Compound  Space group  Case  Method  Remark  Result
ordered W0.5Mo0.5STe  P2/m  -  PBEsol+DMFT  -  calculated E_gap 0.41 eV
Cd2Ir2Al3Sn  Cm  -  vdW-DF-C09  -  electronic density of states near the Fermi level (within about 0.4 eV) 0.345 states/eV per atom
KLi2AcBi2  P-3m1  -  HSE  -  atomic volume 31.9 A^3/atom
Sr2MoAlO6  Fm-3m  neutral strontium vacancy, 40-atom host supercell, chemical potentials taken from the elemental phases  TM  doubtful: it includes the strain energy of another functional's geometry  formation energy 4.64 eV
La2FeCoO6  R-3  (11-20) surface, 10.9 Å film  HSE  -  calculated E_gap 2.58 eV
Co4Cu5  I4/mmm  -  EAM (force field)  -  atomic volume 11.5 A^3/atom
c-titanium disulphide  -  -  HSE  -  calculated energy of the lowest unoccupied state relative to the highest occupied state 0.016 eV
Sc2GeTe4(001) surface  P-1  film thickness 6.4 Å  r²SCAN  -  surface energy γ 0.58 J m⁻²
VTaCSi  P-3m1  -  HSE  -  electronic density of states near the Fermi level (within about 0.4 eV) 0.298 states/eV per atom
PtSe4  P21/c  sheet, 1 layer  r²SCAN+D3(BJ)  -  cleavage energy 0.43 J m⁻²
SrHBr2  Pm  -  PET-OMAD-S+D3(BJ) (machine-learned potential)  -  ΔHf -1.83 eV atom⁻¹
ordered Mg0.2Hg0.6Zn0.2Te(11-20) surface  R3m  film thickness 6.8 Å  WC  -  ionization energy 5.16 eV
Y4Ni3Bi8  P-4m2  neutral bismuth-on-nickel antisite (site 3 of 3), 30-atom host supercell, chemical potentials taken from the elemental phases  r²SCAN+rVV10  doubtful  formation energy 2.28 eV
MgLaCuZn  F-43m  -  HSEsol  -  electronic density of states near the Fermi level (within about 0.4 eV) 0.446 states/eV per atom
EuCoO3  Pnma  (001) surface, 10.5 Å film  r²SCAN  -  electronic density of states near the Fermi level (within about 0.2 eV) 0.643 states/eV per atom; spin polarization near the Fermi level 59.46 %; largest local magnetic moment (spin contribution) 6.220 μ_B
hafnium(III) nitride (HfN)  -  (11-20)-oriented slab, thickness ≈ 8 Å, Zr substituted for the outermost Hf  HSE  -  electronic density of states near the Fermi level (within about 0.2 eV) 0.238 states/eV per atom